monoclinic InGa3PAs2Sb (Pm, #6) by PBEsol -> ΔE_mix vs. Pm Ga4PAs2Sb and Pm In4PAs2Sb 42.77 meV per atom
trigonal TaSiC2 (P3m1, #156) by PBEsol -> stiffness matrix element C33 394.0 GPa, stiffness matrix element C44 68.91 GPa, νH 0.292
(11-20)-oriented hexagonal CsLuS2 surface (P63/mmc, #194), 9.9 Å thick layer by PBEsol -> nearest-neighbor distance averaged over all atoms 2.773 Å, film thickness (nucleus to nucleus) 9.252 Å, minimum interatomic distance 2.515 Å
Hf2Pd, (100) film, about 8 Å thick, with Au for the outermost Pd by PBE -> E_vac − EF 3.08 eV